{"formula": "TlIn4Al5F30", "sg": "P-1", "xc": "HSE06", "computed band gap with spin-orbit coupling [eV]": 6.04}
{"formula": "IrLaO32Sr15Ti7", "sg": "Pm", "xc": "r²SCANh", "computed band gap with spin-orbit coupling [eV]": 1.92, "density [g/cm³]": 5.46, "energy above competing phases [meV/atom]": -2}
{"formula": "Al6MgNb2NiO32V6", "sg": "R3", "xc": "HSE06", "computed band gap with spin-orbit coupling [eV]": 2.46}
{"formula": "Ag7Al7Te32Tl2Zn16", "sg": "P-42m", "xc": "HSE06", "computed band gap with spin-orbit coupling [eV]": 0.87, "density [g/cm³]": 5.49, "energy above competing phases [meV/atom]": 27}
{"formula": "In2P4S12Zn", "sg": "P2/c", "xc": "HSE06", "computed band gap with spin-orbit coupling [eV]": 2.61}
{"formula": "Ag8N16NbP7", "sg": "C2", "xc": "r²SCANh", "computed band gap with spin-orbit coupling [eV]": 2.77, "density [g/cm³]": 6.33, "energy above competing phases [meV/atom]": 133}
{"formula": "IrTa7Nb7ReO40", "sg": "P1", "xc": "r²SCANh", "computed band gap with spin-orbit coupling [eV]": 1.81, "density [g/cm³]": 4.92, "energy above competing phases [meV/atom]": 92}
{"formula": "Al6In8P16SiZn", "sg": "P-4", "xc": "HSE06", "computed band gap with spin-orbit coupling [eV]": 1.97}
{"formula": "PbZn16Sn7O32", "sg": "C2/m", "xc": "r²SCANh", "computed band gap with spin-orbit coupling [eV]": 2.33, "density [g/cm³]": 6.66, "energy above competing phases [meV/atom]": 20}
{"formula": "Gd8O32RuTa7", "sg": "C2", "xc": "HSE06", "computed band gap with spin-orbit coupling [eV]": 2.72}
{"formula": "Al17Ba7CuSe32", "sg": "P1", "xc": "HSE06", "computed band gap with spin-orbit coupling [eV]": 2.78}
{"formula": "As2Cs24Sn7Te23", "sg": "P1", "xc": "HSEsol", "computed band gap with spin-orbit coupling [eV]": 0.65}
{"formula": "ordered Cu2Cd0.5Zn0.5GeO4", "sg": "P2/c", "xc": "HSEsol", "computed band gap with spin-orbit coupling [eV]": 1.92, "density [g/cm³]": 6.41, "energy above competing phases [meV/atom]": 22}
{"formula": "IMg8SbTe6", "sg": "Pmn2_1", "xc": "HSE06", "computed band gap with spin-orbit coupling [eV]": 2.68}
{"formula": "Ag8CuMg15Ga7SnS32", "sg": "P1", "xc": "HSEsol", "computed band gap with spin-orbit coupling [eV]": 2.12, "density [g/cm³]": 3.50, "energy above competing phases [meV/atom]": 32}
{"formula": "Be7HgTe8", "sg": "P1", "xc": "HSE06", "computed band gap with spin-orbit coupling [eV]": 2.17}
{"formula": "Zn12PbSn5Si6P24", "sg": "C2", "xc": "r²SCANh", "computed band gap with spin-orbit coupling [eV]": 1.71, "density [g/cm³]": 4.16, "energy above competing phases [meV/atom]": 23}
{"formula": "AgBa23O48TcW7", "sg": "F-43m", "xc": "HSEsol", "computed band gap with spin-orbit coupling [eV]": 1.82, "density [g/cm³]": 6.75, "energy above competing phases [meV/atom]": 108}
{"formula": "Al3P4S16Tl", "sg": "P-4", "xc": "HSE06+D3", "computed band gap with spin-orbit coupling [eV]": 2.69, "density [g/cm³]": 2.93, "energy above competing phases [meV/atom]": 41}
{"formula": "Cd8Mg7P32Si16Sn", "sg": "P2", "xc": "HSEsol", "computed band gap with spin-orbit coupling [eV]": 0.56, "density [g/cm³]": 3.30, "energy above competing phases [meV/atom]": 23}
{"formula": "Mo8N32SnZn23", "sg": "Cm", "xc": "r²SCANh", "computed band gap with spin-orbit coupling [eV]": 1.55, "density [g/cm³]": 6.01, "energy above competing phases [meV/atom]": 33}
{"formula": "Li59Nb12O60Rh", "sg": "P2/m", "xc": "HSE06", "computed band gap with spin-orbit coupling [eV]": 2.85}
{"formula": "Hg9S11Sr3Te", "sg": "P1", "xc": "HSE06", "computed band gap with spin-orbit coupling [eV]": 2.04}
{"formula": "Ba24In15BiP32", "sg": "P1", "xc": "HSEsol", "computed band gap with spin-orbit coupling [eV]": 1.09, "density [g/cm³]": 4.87}
{"formula": "CuS24Sc23Se24", "sg": "P1", "xc": "HSE06", "computed band gap with spin-orbit coupling [eV]": 0.53}
{"formula": "Fe6O48Rb6Si17Sn", "sg": "P1", "xc": "r²SCAN+U", "computed band gap with spin-orbit coupling [eV]": 3.23}
{"formula": "V16Mo16O87Se", "sg": "R3m", "xc": "HSE06", "computed band gap with spin-orbit coupling [eV]": 0.89}
{"formula": "As3Ba8K4O4Sb", "sg": "Pm", "xc": "HSE06", "computed band gap with spin-orbit coupling [eV]": 1.07}
{"formula": "ordered In0.0625Ga0.9375N", "sg": "I-43m", "xc": "HSE06", "computed band gap with spin-orbit coupling [eV]": 2.75, "density [g/cm³]": 6.19, "energy above competing phases [meV/atom]": 26}
{"formula": "AgGe4Lu7O20", "sg": "C2/c", "xc": "HSE06", "computed band gap with spin-orbit coupling [eV]": 2.38}
{"formula": "Mg11O48PtW12", "sg": "P2", "xc": "r²SCANh", "computed band gap with spin-orbit coupling [eV]": 1.74, "density [g/cm³]": 7.25, "energy above competing phases [meV/atom]": 25}
{"formula": "Hf16O48RuZn15", "sg": "R3", "xc": "HSE06", "computed band gap with spin-orbit coupling [eV]": 3.30, "density [g/cm³]": 8.43, "energy above competing phases [meV/atom]": 80}